hydroxylated wurtzite ZnO(0001) surface with 5.6 OH per nm² in bridge sites, surface Zn atom (bonded to 3 O, and to O of the adsorbate; 1.4 Å below the adsorbate-free surface's top heavy atom) beside the adsorbed product of the step OH* + MeOH → OMe* + H2O, θ = 0.92 nm⁻² by r2SCAN on r2SCAN+rVV10 geometries (remark: the slab has an unscreened polarization field; the product may have lower forms) => atoms-in-molecules (AIM) charge on Zn in the ground state 1.27 e, Bader charge on core-ionised Zn, counting the hole's positive charge 1.84 e